{"compound": "CsRb3P2Cl10", "space_group": "Pmm2, No. 25", "method": "hybrid DFT (HSE06)", "atomic volume [A^3/atom]": 32.6}
{"compound": "Ga3Al3N4P2", "space_group": "P3m1, No. 156", "system": "-3% uniaxial deformation along [11-20]", "method": "DFT (r2SCAN)", "atomic volume [A^3/atom]": 13.3}
{"compound": "Ge7Si6C", "space_group": "R3m, No. 160", "system": "12 GPa", "method": "DFT (r2SCAN)", "atomic volume [A^3/atom]": 17.9}
{"compound": "Rh3In4", "space_group": "R-3m", "method": "mBEEF", "atomic volume [A^3/atom]": 18.1}